Q: What does binary-encounter-Bethe (BEB) theory on G0W0 levels//ωB97X-D3(BJ) give for gaseous InH2I (name: dihydridoiodoindium) (remark: not checked against measurements)?
A: The Maxwellian-averaged ionization rate coefficient at an electron temperature of 2 eV is 5.8e-16 m³/s, the Maxwellian-averaged ionization rate coefficient at an electron temperature of 3 eV is 4.1e-15 m³/s, the Maxwellian-averaged ionization rate coefficient at an electron temperature of 5 eV is 2.2e-14 m³/s and the Maxwellian-averaged ionization rate coefficient at an electron temperature of 10 eV is 9.6e-14 m³/s.